Q: What does MACE-MPA-0 (machine-learned potential) give for NbSiSb (P4/nmm)?
A: The lowest optical phonon at the zone centre (negative if imaginary) is 96.13 cm⁻¹.

Q: What does DFT-PBEsol give for RuNiSi (Pnma)?
A: The lowest optical phonon at the zone centre (negative if imaginary) is 122.1 cm⁻¹.

Q: What does DFT-PBEsol give for HfIn2 (I4_1/amd)?
A: The lowest optical phonon at the zone centre (negative if imaginary) is 50.81 cm⁻¹.

Q: What does MACE-MPA-0 (machine-learned potential) give for VGaO3 (Cmcm) (remark: not the ground state)?
A: The lowest optical phonon at the zone centre (negative if imaginary) is 63.30 cm⁻¹.